Simulation summary

Formula  Space group  Case  Functional  Remark  Result  expt.
CuNiCo2  I-4m2, tetragonal  (100)-oriented surface, 3.5 Å film  r²SCAN  -  electron work function 4.58 eV  -
Cu3Ge  P6_3/mmc, hexagonal  neutral Cu antisite on the Ge site, 24-atom cell, Cu-rich  PBEsol  -  E_f -0.03 eV  -
Ga2CrMn3  Amm2, orthorhombic  -  RPA@r2SCAN  -  excess enthalpy over a mechanical mixture of I4/mmm Mn2Ga and I4/mmm Cr2Ga -8.221 meV/atom  -
CoTaZrSi2  I-4m2, tetragonal  -  HSE12s  -  magnetic moment 0.45 μ_B/atom  -
CdRb4Cl6  R-3c, rhombohedral  Cs substituting for Rb (8-fold site), 1 in 16  HSE06  -  lattice parameter a 12.66 Å; length of lattice vector c 15.74 Å; average bond length at the dopant site (8 nearest neighbors) 3.522 Å; relative variation of the volume per atom 0.967 %  -
Ag2NaCl3  I4/mmm, tetragonal  -  r²SCAN  -  direction-averaged hole mass m_h (harmonic mean) 0.758 m_e  -
FeMn  R-3m, rhombohedral  -  PBEsol  -  magnetic moment 1.51 μ_B/atom  -
BeHg3Zn2Te6  Cm  Bi substituting for Te (next to 1 Hg and 3 Zn), 1 in 18  PBEsol  -  theoretical energy separation between the highest filled and lowest empty states 0.000 eV  -
MgSc2Zr  P4/mmm  Ti substituting for Zr, 1 in 8  r²SCAN  -  average DOS within approximately ±0.4 eV of the Fermi level 1.013 states/eV per atom  -
Cu3AgCo2  P3m1, trigonal  Ni substituting for Cu (next to 3 Ag and 9 Cu), 16.7% Ni  r2SCAN+rVV10  -  average DOS within approximately ±0.4 eV of the Fermi level 0.554 states/eV per atom; spin polarization near the Fermi level -42.89 %; net spin magnetization integrated over the cell 7.537 Bohr magnetons; maximum atom-resolved spin moment 1.941 Bohr magnetons  -
NiCo2Mn  P4/mmm, tetragonal  -  PET-OMat-S (machine-learned potential)  -  V/N 11.1 Å3/atom  -
CrB-type SrGe  -  Ba substituting for Sr, 1 in 16  r²SCAN  -  lattice parameter a 4.845 Å; b-axis lattice constant 11.41 Å; length of lattice vector c 4.212 Å; average bond length at the dopant site (15 nearest neighbors) 3.742 Å; relative variation of the volume per atom 0.985 %  -
SnNbS3Se  P3m1, trigonal  As substituting for S (site 6 of 6), 1 in 18  r2SCAN+D3(BJ)+SOC  -  substitution energy 1.53 eV  -
SrTiO3  R-3c  neutral Ti vacancy, 40-atom cell  r²SCAN  doubtful: the moment doesn't fit the electron count, so bands are partly filled on this k-mesh  theoretical largest gap near E_F 1.725 eV; theoretical energy separation between the highest filled and lowest empty states 0.000 eV  undoped SrTiO3 (Pm-3m): band gap 3.2 eV (298 K)
AlInPSb  R3m, rhombohedral  neutral In antisite on the Al site (next to 3 P and 1 Sb), 32-atom cell, from the pure elements  HSE06  -  E_f 0.14 eV  -
Si2Te  Cmcm  sheet, 1 layer  r2SCAN+rVV10  -  cleavage energy E_cl 0.33 J/m^2  -